DFT results

Crystal & Space group & Case & Method & Remark & Result & measured \\
\hline
D019 WCo₃ & P6₃/mmc, #194 & Zn_W defect, Zn doping level: 25% & DFT (PBEsol) & - & lattice constant a 5.045 Å; lattice constant c 4.043 Å; mean distance from the doped site to its 12 nearest neighbours 2.520 Å; change in volume per atom -0.077 % & - \\
Ni3S2 & R32 & - & PET-OMat-S (machine-learned potential) & - & formation energy -0.36 eV per atom & formation enthalpy = -47.5 kcal/mol, or -0.412 eV/atom (298 K, H2-H2S equilibrium) \\
(112̄0) PtNi₃ surface & R3̄m, #166 & 6.5 Å thick film & hybrid DFT (HSE06) & - & calculated band gap 0.00 eV & - \\
Ag2SeO3 & P21/c & Sb substituting for Se, 1 in 8 & DFT (LDA) & - & net spin moment of the cell 1 μB; largest spin moment on one atom 0.317 μB & - \\
Rb2AuBi & Cmcm & Mg substituting for Au, 12.5% Mg & hybrid DFT (HSE06) & - & calculated widest gap near the Fermi level 0.968 eV; calculated gap between filled and empty levels 0.000 eV & - \\
(101̄0) MgIn₂P₂ surface & P6₃/mmc, #194 & 10.2 Å thick film & DFT (PBEsol) & - & work function 4.87 eV & - \\
LaYAgAl & P4mm & (110) surface, 7.6 Å film & hybrid DFT (HSE06) & doubtful: it includes the strain energy of another functional's geometry & surface energy 1.01 J/m² & - \\
(112̄0) Hf₄ZnAlN₂ surface & P6̄m2, #187 & 8.0 Å thick film & DFT (r2SCAN) & - & mean distance to the nearest neighbour 2.270 Å; distance between the film's outermost nuclei 6.406 Å; shortest distance between two atoms 2.074 Å & - \\
CaZnSbH & R3m, #160 & Sn_Sb defect, Sn doping level: 12.5% & vdW-DF-cx & doubtful & net spin moment of the cell 0.287 μB; largest spin moment on one atom 0.073 μB & - \\
AlNbO4 & P21212 & - & GW (G0W0@r²SCAN) & - & calculated smallest direct gap 4.351 eV & - \\
Sr₃Cu₄As₄ & P3̄m1, #164 & neutral v_Sr defect (site 2 of 2), simulation box of 33 atoms & DFT (r2SCAN) & - & mean outward shift of the defect site's first shell of neighbours -0.005 Å; largest shift of a host atom 0.055 Å & - \\
W₂PtPd₃ & Pmm2, #25 & - & DFT (PBEsol) & - & lowest optical phonon at the zone centre (negative if imaginary) 79.62 cm⁻¹ & - \\
Ga₃AlN₃P & Pm, #6 & Si_Ga defect (site 1 of 3), 1-in-12 replacement & DFT (LDA) & doubtful: it includes the strain energy of another functional's geometry & substitution energy 0.35 eV & - \\
ordered In₀.₄Al₀.₆P & R3m, #160 & - & PET-OMAD-S (machine-learned potential) & - & lowest optical phonon at the zone centre (negative if imaginary) 43.25 cm⁻¹ & - \\
CaFeCoC₂ & I4̄m2, #119 & Cd_Ca defect, 1-in-5 replacement & DFT (PBEsol) & - & density of states within about 0.4 eV of the Fermi level 0.410 states/eV per atom & - \\
MnGaSn & - & slab model of the (001) surface, t ≈ 12 Å, outermost Sn atoms replaced with In & DFT (PBEsol) & - & net magnetic moment 0.86 μB per atom & - \\